Simulation summary

Task: estimate the MACE-MPA-0 (machine-learned potential) result for TiSiO4 in P63mc (remark: without LO-TO splitting).
Answer: highest phonon wavenumber at q = 0 (without LO–TO splitting) 1063 cm⁻¹

Q: What does DFT-LDA give for B2 PdLi?
A: The second-order elastic constant C44 is 52.80 GPa, the Poisson's ratio (Voigt–Reuss–Hill average) is 0.333, the polycrystalline longitudinal elastic wave velocity vl is 4.420 km/s, the transverse acoustic velocity vT in polycrystalline form is 2.214 km/s and the Debye characteristic temperature from elastic data is 322.3 K.

Task: estimate the r2SCAN meta-GGA result for palladium in Fm3̄m, cubic (-3% biaxial strain in the (001) plane, other dimensions held).
Answer: DOS near EF (about ±0.2 eV) 1.899 states/eV per atom, average Fermi velocity 3.149 10⁵ m/s, E(ε) − E(0) 35.80 meV per atom and mean in-plane stress σ∥ (positive = tensile) -14.10 GPa

Task: estimate the HSE06@PBE result for K₅AuPBi in P6₃mc, hexagonal.
Answer: theoretical VBM–CBM gap 1.1 eV

Task: estimate the DFT (PBEsol) result for cubic perovskite KBiO3 in Pm-3m.
Answer: theoretical VBM–CBM gap 0.0 eV
Experiment gives KBiO3 (phase not stated) a band gap of 2.04 eV.

Q: What does PBE+D3(BJ) give for Bi₄O₃Se₃ in C2, monoclinic (on the lattice of Bi4O3S3) (remark: without LO-TO splitting)?
A: The highest phonon wavenumber at q = 0 (without LO–TO splitting) is 387 cm⁻¹.

Task: estimate the DFT (PBEsol) result for AlGa₂N₃ in P3m1, trigonal (-0.75% biaxial strain in the (0001) plane).
Answer: conduction-band effective mass 0.23 m0

Task: estimate the r2SCAN+D4 result for Ga₂PAs in P4̄m2, tetragonal.
Answer: volume 21 Å³ per atom